DFT results

When silver niobate (AgNbO<sub>3</sub>) [Pm-3m, cubic] is calculated with DFT-HSE06, the calculated bandgap is 2.73 eV. Measurements on AgNbO3 (phase not stated) find a band gap of 2.86 eV.

When Li<sub>3</sub>EuBe<sub>2</sub>Ge<sub>2</sub> [R-3m, rhombohedral] is calculated with r²SCAN+rVV10, the calculated bandgap is 0.00 eV.

We ran DFT-r2SCAN on Rb2OsO4 [P63/mcm] and found that its calculated bandgap is 1.11 eV.

We ran DFT-r2SCAN on Eu<sub>2</sub>AsH<sub>2</sub> [P-3m1, trigonal] and found that its calculated bandgap is 0.00 eV.

When Ba<sub>2</sub>GeH<sub>4</sub> [Fmm2, orthorhombic] is calculated with DFT-HSE06, the calculated bandgap is 1.20 eV.

When Dy<sub>3</sub>Tl<sub>2</sub> [P4/mbm, tetragonal] is calculated with DFT-PBE (remark: 4f levels left out), the calculated bandgap is 0.00 eV.

When KAgTe [P-6m2, hexagonal] is calculated with HSEsol, the calculated bandgap is 1.10 eV.

We ran DFT-HSE06 on Na3LiCl4 [Pm-3m] and found that its calculated bandgap is 6.72 eV.

When YbClF [P4/nmm, tetragonal] is calculated with DD-RSH-CAM with spin-orbit coupling, the calculated bandgap is 6.51 eV.

When OsIr<sub>4</sub>Cu<sub>3</sub> [P-6m2, hexagonal] is calculated with DFT-r2SCAN, the calculated bandgap is 0.00 eV.

We ran r²SCAN+U on Ca<sub>4</sub>NiO<sub>5</sub> [R-3m, rhombohedral] and found that its calculated bandgap is 3.71 eV.

We ran r²SCAN+rVV10 on lithium hydroxide (LiOH) [P4/nmm, tetragonal] and found that its calculated bandgap is 4.89 eV.

When RaPtI6 [R-3] is calculated with DD-r²SCANH with spin-orbit coupling, the calculated bandgap is 1.25 eV.

When LiZnBO3 [Cc] is calculated with DFT-HSE06, the calculated bandgap is 5.45 eV.

When K2Te5 [Cmce] is calculated with DFT-HSE06, the calculated bandgap is 0.18 eV.

We ran r²SCAN+U on FeVMoO<sub>7</sub> [R-3, rhombohedral] and found that its calculated bandgap is 0.98 eV.